Within HSE06 hybrid DFT, AgCu₂TaSe₄(101) surface (space group P4̄2m) (terminated by a half layer of AgCuSe₂, with Se beneath, from the bulk band edges) is found to have an EA of 3.4 eV.

ordered PbZr₀.₂₅Ti₀.₇₅O₃(100) surface (space group I4mm) (terminated by a half layer of Pb₄O₄, with ZrTi₃O₈ beneath, from the bulk band edges) was studied in r2SCAN meta-GGA, where its EA equals 2.9 eV.

KVO₃(120) surface (space group Pbcm) (O-terminated, with O and O beneath, from the bulk band edges) was studied in r2SCAN meta-GGA, where its EA equals 4.3 eV.

HfNb₃O₆(101̄1) surface (space group R3̄) (O-terminated, with O and HfNb beneath, from the bulk band edges) was studied in r2SCAN meta-GGA, where its EA equals 3.1 eV.

Within HSE06 hybrid DFT, the (112) surface of cristobalite-like GeSe2 (space group I-42d) (ending in 1.5 Se (out of 2 Se) over Ge, from the bulk band edges) is found to have an EA of 4.1 eV.

Sm₂OS₂(001) surface (space group P2₁/c) (S-terminated, with S and O beneath, from the bulk band edges) was studied in r2SCAN meta-GGA (remark: 4f levels left out), where its EA equals 3.5 eV.

Within r2SCAN+rVV10, the (0001) surface of BiSbTe3 (space group R3m) (ending in Te over Sb, from the bulk band edges) is found to have an EA of 4.3 eV.

Within HSE06 hybrid DFT, the (111) face of ringwoodite (Mg₂SiO₄) (terminated by a half layer of Mg, with 4 O beneath, from the bulk band edges) is found to have an EA of -1.7 eV.